First-principles data

formula & space group & theory & remark & result \\
\hline
NpN (neptunium nitride) & Fm-3m & LDA & - & DOS near E$_F$ (about ±0.2 eV) 2.019 states/eV per atom; mean magnitude of the group velocity on the Fermi surface 1.631 10⁵ m/s; spin polarization ratio near the Fermi energy 69.78 %; Voigt–Reuss–Hill shear modulus 85.94 GPa; Hill-averaged Young's modulus 228.5 GPa; c$_{11}$ 431.7 GPa \\
FeCoSe & P-3m1 & r²SCAN+D3(BJ) & - & volume per atom 16.1 Å³/atom \\
Hf4Pt3Au & Pm & r²SCAN+rVV10 & - & volume per atom 18.8 Å³/atom \\
Hf$_{10}$Si$_6$C & P-31m & AM05 & - & DOS near E$_F$ (about ±0.4 eV) 0.509 states/eV per atom \\
Pt2Ni2Ru3Rh & I4mm & MS0 & doubtful: it includes the strain energy of another functional's geometry & E$_{form}$ 0.01 eV/atom \\
C$_{44}$H$_{34}$N$_2$Se$_6$ & P-1 & rVV10 & without LO-TO splitting & ω$_{max}$(Γ) 3164 1/cm \\
Ni$_2$AgPb & Fm-3m & PBEsol & - & a 6.192 angstrom; crystal density 12.10 g/cm3; mean NN distance 2.681 angstrom; shortest Pb nearest-neighbor distance 2.681 angstrom \\
CH$_4$N$_2$Se & Pmc2$_1$ & TPSS & - & calculated bandgap energy 3.14 eV \\